{"formula": "copper(III) fluoride", "sg": "R-3c, no. 167", "case": "ε_biax = +2.4% in the (10-10) plane", "xc": "vdW-DF2", "frequency of the lowest Γ-point optical mode (negative values denote imaginary frequencies) [cm-1]": 91.66}
{"formula": "Ir1 La1 P2 Pt1", "sg": "I-4m2, no. 119", "xc": "DFT-PBEsol", "frequency of the lowest Γ-point optical mode (negative values denote imaginary frequencies) [cm-1]": 83.91, "phonon contribution to the basal-plane electrical resistivity at 300 K [μΩ-cm]": 88.62, "ρ_ph(300 K) along c [μΩ-cm]": 114.0, "electron-phonon coupling constant λ": 1.124, "electronic mean free path ℓ at 300 K [nm]": 1.948}